DFT results

Task: estimate the HSE06 result for holes in the valence band of Se2 Tl1 Tm1 (space group R-3m, no. 166).
Answer: peak relaxation-time-normalized power factor at room temperature 2.5 ×10¹⁰ W/(m K² s), peak relaxation-time-normalized power factor at 600 K 6.9 ×10¹⁰ W/(m K² s) and peak relaxation-time-normalized power factor at 900 K 12 ×10¹⁰ W/(m K² s)